With RPBE//r2SCAN+rVV10, we obtain for the reaction Zr* + 4 F* + 2 Hacac(g) → Zr vacancy + ZrF2(acac)2(g) + 2 HF(g) at a top Zr atom (originally bonded to 6 F) on β-ZrF4(-111) (1.80 nm² cell) (remark: r2SCAN+rVV10 missed its lab check on which materials etch) an overall reaction energy per atom removed of 0.83 eV.
Calculations on the reaction Ga* + 3 F* + 3 SiBr4(g) → Ga vacancy + GaBr3(g) + 3 SiFBr3(g) at a top Ga atom (originally bonded to 3 F and 2 O) on fluorinated β-Ga2O3(010), with 11.6 F per nm² (1.37 nm² cell) with RPBE//r2SCAN+rVV10 (remark: r2SCAN+rVV10 missed its lab check on which materials etch; the surface is metastable, as it has a lower form) yield an overall reaction energy per atom removed of -0.67 eV.